α-gallium mononitride, calcium-iron pair (Ca_Ga–Fe_Ga), charge -1, spin 5/2, about Cs symmetry, nucleus: N with 1 Fe at 1.89 Å, 2 Ga at 1.89 to 1.90 Å and 1 Ca at 2.23 Å, 1.89 Å from the atom with the most spin by HSE -> principal component of A(¹⁴N) with the smallest absolute value 4.44 MHz, principal component of A(¹⁴N) with the second-largest magnitude 6.60 MHz, largest-magnitude principal value of the ¹⁴N hyperfine tensor 7.70 MHz, core polarisation term of the ¹⁴N isotropic HFCC -2.33 MHz
BN (F-43m), S on N's site next to a vacancy of B, charge -1, spin 1/2, about C3v symmetry, nucleus: N with 3 B at 1.49 to 1.51 Å, 2.35 Å from the atom with the most spin, mean of 3 alike by HSE -> principal component of A(¹⁴N) with the smallest absolute value 16.2 MHz, principal component of A(¹⁴N) with the second-largest magnitude 16.3 MHz, largest-magnitude principal value of the ¹⁴N hyperfine tensor 42.5 MHz, core polarisation term of the ¹⁴N isotropic HFCC -8.34 MHz
β-trisilicon tetranitride, magnesium-silicon pair (Mg_Si–Si_N), charge -2, spin 1/2, on the N site with 3 Si at a mean 1.74 Å, about Cs symmetry, nucleus: N with 2 Si at 1.64 to 1.65 Å and 1 Mg at 1.89 Å, 3.68 Å from the atom with the most spin by HSE -> principal component of A(¹⁴N) with the smallest absolute value 4.04 MHz, principal component of A(¹⁴N) with the second-largest magnitude 4.04 MHz, largest-magnitude principal value of the ¹⁴N hyperfine tensor 6.14 MHz, core polarisation term of the ¹⁴N isotropic HFCC -0.50 MHz
A-type lanthanum sesquioxide, nitrogen-nitrogen pair (N_O–N_O), charge +3, spin 1/2, on the O site with 4 La at a mean 2.39 Å and the O site with 4 La at a mean 2.39 Å, about Ci symmetry, nucleus: N with 1 N at 1.18 Å and 4 La at 2.58 to 2.99 Å, part of the defect and with the most spin, mean of 2 alike by HSE -> principal component of A(¹⁴N) with the smallest absolute value -15.9 MHz, principal component of A(¹⁴N) with the second-largest magnitude -16.5 MHz, largest-magnitude principal value of the ¹⁴N hyperfine tensor 51.7 MHz, core polarisation term of the ¹⁴N isotropic HFCC -21.7 MHz
HfZrO4 (Pc), Al on Zr's site next to N on O's site, polar orthorhombic phase, Hf and Zr in alternate (001) planes, charge +3, spin 1/2, on the O site with 1 Hf and 2 Zr at a mean 2.11 Å, about C1 symmetry, nucleus: N with 2 O at 1.32 to 1.35 Å and 1 Al at 1.94 Å, part of the defect and with the most spin by HSE -> principal component of A(¹⁴N) with the smallest absolute value 8.19 MHz, principal component of A(¹⁴N) with the second-largest magnitude 9.51 MHz, largest-magnitude principal value of the ¹⁴N hyperfine tensor 115 MHz, core polarisation term of the ¹⁴N isotropic HFCC -34.6 MHz
2H-aluminium nitride, technetium on the aluminum site (Tc_Al), charge -1, spin 5/2, about C3v symmetry, nucleus: N with 4 Al at 1.89 to 1.90 Å, 3.16 Å from the atom with the most spin by HSE -> principal component of A(¹⁴N) with the smallest absolute value 1.94 MHz, principal component of A(¹⁴N) with the second-largest magnitude 1.94 MHz, largest-magnitude principal value of the ¹⁴N hyperfine tensor 3.01 MHz, core polarisation term of the ¹⁴N isotropic HFCC -0.19 MHz
magnesium monoxide (Fm-3m), nitrogen-nitrogen pair (N_O–N_O), charge +3, spin 1/2, about C2v symmetry, nucleus: N with 1 N at 1.19 Å and 4 Mg at 1.98 to 2.51 Å, part of the defect, 1.19 Å from the atom with the most spin by HSE -> principal component of A(¹⁴N) with the smallest absolute value -17.4 MHz, principal component of A(¹⁴N) with the second-largest magnitude -18.7 MHz, largest-magnitude principal value of the ¹⁴N hyperfine tensor 57.8 MHz, core polarisation term of the ¹⁴N isotropic HFCC -24.1 MHz
sinoite (disilicon dinitride oxide), nickel on the silicon site (Ni_Si), charge -1, spin 3/2, about C1 symmetry, nucleus: N with 2 Si at 1.68 Å and 1 Ni at 1.87 Å, 1.87 Å from the atom with the most spin by HSE -> principal component of A(¹⁴N) with the smallest absolute value 7.49 MHz, principal component of A(¹⁴N) with the second-largest magnitude 10.0 MHz, largest-magnitude principal value of the ¹⁴N hyperfine tensor 15.2 MHz, core polarisation term of the ¹⁴N isotropic HFCC -2.99 MHz